Computed values

PBEsol ΔSCF on r²SCAN geometries gives an N atom (bonded to 5 Ti at 2.04 to 2.11 Å; 2.2 Å from the defect's centre; 4.2 Å into the electrode from the electrode's other outer plane) at a Ti vacancy (4.2 Å into the electrode from the electrode's outer plane) in a stack of m-phase HfO2(010) film between TiN(001) contacts with 3.7 added oxygen atoms per square nanometer (remark: atoms' shifts narrowly missed their lab check; one small model of the interface) a N 1s BE (vs. E_F, calibrated to one measured line) of 396.83 eV, a N 1s core-level shift relative to the mean binding energy inside the defect-free electrode of -0.55 eV, a N 1s core-level shift in the initial-state approximation, relative to the average for atoms inside the electrode in the absence of the defect of -0.52 eV and a final-state shift ΔE_final(N 1s) from the defect-free electrode-interior average of -0.03 eV. r²SCAN on r²SCAN+rVV10 geometries gives a surface Ir atom (bonded to 9 Ir, and to N and Ti of the adsorbate; 0.2 Å above the adsorbate-free surface's top heavy atom; one of 2 alike) beside the adsorbed product of the step Ti(NMe2)4 → Ti(NMe2)3* + NMe2* on Ir(111) (clean surface) (0.98 nm⁻² coverage) (remark: the product may have lower forms) an initial-state Bader charge of Ir (no core hole) of 0.01 e and a final-state Bader charge of Ir, including the core-hole charge of -0.14 e.